CaAg/GaSb(100) interface / DFT-r2SCAN / interface energy: -1.37 J/m²
Ir₂Si/ZnTe(001) interface / r²SCAN with HSE06 band edges (remark: this method failed its lab check) / electron barrier height: 1.06 eV / hole barrier height: 0.90 eV
Fe(110) on C(0001) (graphite type) / r²SCAN+rVV10 / equilibrium interfacial distance d_0: 2.10 Å
cubic Ta(100)/tetragonal BaCu₂O₂(112) interface / r²SCAN+rVV10 (remark: this method failed a lab check: work of separation) / interface separation energy: 2.85 J/m²
CoSi on Si(001), with segregated P / r²SCAN with HSE06 band edges (remark: this method failed its lab check) / electron barrier height: 0.52 eV / hole barrier height: 0.60 eV
a-Al₂Zn₂O₅/1L MoS₂ / DFT-r2SCAN (remark: a learned potential made the glass; this method failed its lab check) / dielectric layer mass density: 3.774 g/cm3 / high-frequency dielectric constant of the insulator: 2.977
TaV₂/c-BN(001) interface / DFT-r2SCAN / interface energy: 2.48 J/m²
rhombohedral Al₂O₃(0001)/cubic Ta(111) interface / r²SCAN+rVV10 (remark: an idealized interface; this method failed its lab check) / static (relaxed-ion) inverse interfacial capacitance: 0.3 m²/F / interface contribution to EOT (relaxed ions): 0.1 Å
TiSi on H-terminated diamond(001) / r²SCAN with HSE06 band edges (remark: this method failed its lab check) / electron barrier height: 4.84 eV / hole barrier height: 0.45 eV
I4/mcm Co2B(101) on F-43m BAs(110) / r²SCAN+rVV10 (remark: this method failed a lab check: work of separation) / interface separation energy: 2.51 J/m²
TiIr/ZnO(101̄0) interface / DFT-r2SCAN / interface energy: -4.25 J/m²
InP/Hg0.3125Zn0.5Mg0.1875S0.5625Te0.4375 on InP(110) / HSE06 + spin-orbit coupling / valence band offset E_v(InP) − E_v(Hg₀.₃₁₂₅Zn₀.₅Mg₀.₁₈₇₅S₀.₅₆₂₅Te₀.₄₃₇₅): 0.110 eV / computed energy gap of InP: 1.384 eV / computed energy gap of Hg₀.₃₁₂₅Zn₀.₅Mg₀.₁₈₇₅S₀.₅₆₂₅Te₀.₄₃₇₅: 1.385 eV